DFT results

amorphous InGaZnO4 (cooled at 270 K/ps), Ga atom (neighbours O at 1.78, 1.83 and 1.88 Å; H at 2.08 Å; nearest metal In at 2.72 Å; 2.08 Å from the defect) at an O vacancy holding one H (charge 0; as H on metal; the missing O was bonded to 2 In and 1 Ga; nearest metals In at 2.0 Å, In at 2.1 Å, Ga at 2.2 Å, Ga at 3.4 Å and In at 3.5 Å) by LAK on r2SCAN geometries (remark: a learned potential made the glass; the structure isn't a minimum in HSE06; this form is never the stable one in HSE06) => s-orbital spin population in the atom's PAW sphere 0.025 electrons, atomic p spin population (PAW sphere) 0.045 electrons, d component of the site-projected spin magnetisation (PAW sphere) 0.016 electrons